Calculated properties

crystal	space group	functional	result
Ca2GeI6	P-31m	r2SCAN+rVV10	ab-plane effective electron mass 1.2 mₑ; electron effective mass along c 0.73 mₑ
C9H9NNaO7PS	P-1	r2SCAN+rVV10	m_e*[010] 1.6 mₑ; effective mass of electrons at an angle of 6° to the normal of the (100) plane 9.8 mₑ
orthorhombic Rb3BrF2	Immm	r2SCAN+rVV10	m_e*[010] 0.42 mₑ; conduction-band effective mass along a 0.45 mₑ; electron effective mass along c 0.51 mₑ
wurtzite-derived Zn3WN4	-	r2SCAN	conduction-band effective mass along a 1.0 mₑ; m_e*[010] 1.2 mₑ; electron effective mass along c 1.5 mₑ